First-principles data

Task: estimate the r2SCAN+rVV10 result for K2CdSnBr6 [R3, rhombohedral].
Answer: distance to the next valence band 1.27 eV

Task: estimate the r2SCAN+rVV10 result for Rb2GaAlS4 [Fddd].
Answer: distance to the next valence band 0.00 eV

Q: What does r2SCAN give for YNbPt2Sn2 [Pmn21, orthorhombic]?
A: The distance to the next valence band is 0.10 eV.

Q: What does r2SCAN give for BiP5O14 [Pnma]?
A: The distance to the next valence band is 0.00 eV.

Q: What does r2SCAN+rVV10 give for GeH3SCl3 [Cm, monoclinic]?
A: The distance to the next valence band is 2.31 eV.

Task: estimate the r2SCAN result for LaCrO4Br [C2/m].
Answer: distance to the next valence band 0.59 eV

Task: estimate the r2SCAN result for LiAgCu2Cl4 [I-42m, tetragonal].
Answer: distance to the next valence band 0.00 eV

Task: estimate the r2SCAN+rVV10 result for Ca(OH)Br [C2/m, monoclinic].
Answer: distance to the next valence band 0.15 eV

Q: What does r2SCAN+rVV10 give for KSmIn2Br6 [R3, rhombohedral]?
A: The distance to the next valence band is 0.16 eV.

Task: estimate the r2SCAN result for NaNdGa4S8 [Fddd, orthorhombic].
Answer: distance to the next valence band 0.00 eV

Q: What does r2SCAN+rVV10 give for Fr2NaSbCl6 [Fm-3m]?
A: The distance to the next valence band is 1.20 eV.

Q: What does r2SCAN give for Ba3(BO3)As [P63/mmc]?
A: The distance to the next valence band is 0.25 eV.

Q: What does r2SCAN give for xonotlite (Ca6Si6O17(OH)2) [P-1, triclinic]?
A: The distance to the next valence band is 0.14 eV.

Task: estimate the r2SCAN+rVV10 result for C32H32N2O3 [C2].
Answer: distance to the next valence band 0.08 eV

Q: What does r2SCAN+rVV10 give for C8H6Br4 [P21/c, monoclinic]?
A: The distance to the next valence band is 0.00 eV.

Task: estimate the r2SCAN+rVV10 result for K2AsS3 [C2/m, monoclinic].
Answer: distance to the next valence band 0.00 eV

Task: estimate the r2SCAN result for Li2RaGeS4 [I-42m, tetragonal].
Answer: distance to the next valence band 0.23 eV

Task: estimate the r2SCAN+rVV10 result for C6H17BClN [P21, monoclinic].
Answer: distance to the next valence band 0.00 eV

Task: estimate the r2SCAN result for BiMgPaO6 [P312, trigonal].
Answer: distance to the next valence band 0.21 eV

Task: estimate the r2SCAN result for beta-NaFeO2-type ZnGeN2.
Answer: distance to the next valence band 0.00 eV

Q: What does r2SCAN+rVV10 give for La3NSe3 [Pnma, orthorhombic]?
A: The distance to the next valence band is 0.05 eV.

Task: estimate the r2SCAN+rVV10 result for C23H13NO2 [P21/m].
Answer: distance to the next valence band 0.00 eV

Q: What does r2SCAN+rVV10 give for C10H6N2O4 [P-1, triclinic]?
A: The distance to the next valence band is 0.16 eV.

Task: estimate the r2SCAN result for Ag2PdCl4 [Cmce, orthorhombic].
Answer: distance to the next valence band 0.15 eV

Q: What does r2SCAN+rVV10 give for Sc3TeCl7 [P3m1, trigonal]?
A: The distance to the next valence band is 0.00 eV.

Q: What does r2SCAN give for Na5B2P3O13 [P21, monoclinic]?
A: The distance to the next valence band is 0.00 eV.

Task: estimate the r2SCAN result for Zn3In2O6 [P1, triclinic].
Answer: distance to the next valence band 0.00 eV

Q: What does r2SCAN give for Sr5ZrTi4O15 [R-3m, rhombohedral]?
A: The distance to the next valence band is 0.01 eV.

Task: estimate the r2SCAN+rVV10 result for C24H20N2O6 [P-1, triclinic].
Answer: distance to the next valence band 0.03 eV

Q: What does r2SCAN give for YBi2ScO6 [R3]?
A: The distance to the next valence band is 0.01 eV.

Q: What does r2SCAN+rVV10 give for RbCdBr3 [Pnma, orthorhombic]?
A: The distance to the next valence band is 0.00 eV.

Task: estimate the r2SCAN+rVV10 result for Cs6PbS4 [P63mc].
Answer: distance to the next valence band 0.00 eV